{"formula": "RhCu7", "sg": "Fm-3m", "xc": "LDA", "remark": "without LO-TO splitting", "highest-frequency Γ mode without LO–TO splitting [cm-1]": 296}
{"formula": "SrCd2InGe", "sg": "I4mm", "xc": "PET-OMAD-S (machine-learned potential)", "remark": "without LO-TO splitting", "highest-frequency Γ mode without LO–TO splitting [cm-1]": 202}
{"formula": "C29H23OP", "sg": "Cc", "case": "at 1 GPa", "xc": "rVV10", "remark": "without LO-TO splitting", "highest-frequency Γ mode without LO–TO splitting [cm-1]": 3156}
{"formula": "HgNaF3", "sg": "R3c", "xc": "PBEsol", "remark": "without LO-TO splitting", "highest-frequency Γ mode without LO–TO splitting [cm-1]": 406}
{"formula": "Al4Ta2Sc", "sg": "I4/mmm", "xc": "HSE06", "remark": "without LO-TO splitting", "highest-frequency Γ mode without LO–TO splitting [cm-1]": 422}
{"formula": "Ag2SrBaTe2F2", "sg": "P4mm", "xc": "PET-MAD-S 1.6 (machine-learned potential)", "remark": "without LO-TO splitting", "highest-frequency Γ mode without LO–TO splitting [cm-1]": 251}
{"formula": "AlNi2CaSi", "sg": "I-4m2", "xc": "MACE-MPA-0 (machine-learned potential)", "remark": "without LO-TO splitting", "highest-frequency Γ mode without LO–TO splitting [cm-1]": 292}
{"formula": "V2MoGe6", "sg": "C222", "xc": "HSE06", "remark": "without LO-TO splitting", "highest-frequency Γ mode without LO–TO splitting [cm-1]": 294}
{"formula": "Ni3CoMn6", "sg": "P4mm", "xc": "SevenNet-l3i5 (machine-learned potential)", "remark": "without LO-TO splitting", "highest-frequency Γ mode without LO–TO splitting [cm-1]": 406}
{"formula": "NbW5", "sg": "P4/mmm", "xc": "PBEsol", "remark": "without LO-TO splitting", "highest-frequency Γ mode without LO–TO splitting [cm-1]": 258}
{"formula": "AlAg2NaF6", "sg": "Fm-3m", "xc": "PET-MAD-S 1.6 (machine-learned potential)", "remark": "without LO-TO splitting", "highest-frequency Γ mode without LO–TO splitting [cm-1]": 620}
{"formula": "SnSc2CdO6", "sg": "R3", "xc": "r²SCAN", "remark": "without LO-TO splitting", "highest-frequency Γ mode without LO–TO splitting [cm-1]": 648}
{"formula": "Fe6CN2", "sg": "P-31m", "xc": "SevenNet-0 (machine-learned potential)", "remark": "without LO-TO splitting", "highest-frequency Γ mode without LO–TO splitting [cm-1]": 513}
{"formula": "Mg2RuIn", "sg": "P63/mmc", "xc": "PET-OMAD-S (machine-learned potential)", "remark": "without LO-TO splitting", "highest-frequency Γ mode without LO–TO splitting [cm-1]": 304}
{"formula": "C6H8N2", "sg": "P21/c", "case": "at 3 GPa", "xc": "rVV10", "remark": "without LO-TO splitting", "highest-frequency Γ mode without LO–TO splitting [cm-1]": 3083}
{"formula": "Pd2Ni3In2", "sg": "C2/m", "xc": "r²SCAN", "remark": "without LO-TO splitting", "highest-frequency Γ mode without LO–TO splitting [cm-1]": 213}
{"formula": "C3H6N8O6", "sg": "P-1", "case": "at 2 GPa", "xc": "HSE06+D3(BJ)", "remark": "without LO-TO splitting", "highest-frequency Γ mode without LO–TO splitting [cm-1]": 3625}
{"formula": "ZrScTi2Ni8Zn4", "sg": "I4/mmm", "xc": "PET-OMat-S (machine-learned potential)", "remark": "without LO-TO splitting", "highest-frequency Γ mode without LO–TO splitting [cm-1]": 257}
{"formula": "Sn3NiRh2La3", "sg": "P-62m", "xc": "HSE06", "remark": "without LO-TO splitting", "highest-frequency Γ mode without LO–TO splitting [cm-1]": 190}
{"formula": "SnBaS3", "sg": "Cmcm", "xc": "PET-MAD-S 1.6 (machine-learned potential)", "remark": "without LO-TO splitting", "highest-frequency Γ mode without LO–TO splitting [cm-1]": 329}
{"formula": "VLiSe2", "sg": "R3m", "xc": "PBEsol", "remark": "without LO-TO splitting", "highest-frequency Γ mode without LO–TO splitting [cm-1]": 362}
{"formula": "NbNaO3", "sg": "Pm-3m", "case": "at 4 GPa", "xc": "WC", "remark": "without LO-TO splitting", "highest-frequency Γ mode without LO–TO splitting [cm-1]": 563}
{"formula": "SnHg3Pb2S6", "sg": "P3m1", "xc": "PBEsol", "remark": "without LO-TO splitting", "highest-frequency Γ mode without LO–TO splitting [cm-1]": 239}
{"formula": "CuAuRb2Se2", "sg": "C2/m", "xc": "PET-OMAD-S+D3(BJ) (machine-learned potential)", "remark": "without LO-TO splitting", "highest-frequency Γ mode without LO–TO splitting [cm-1]": 320}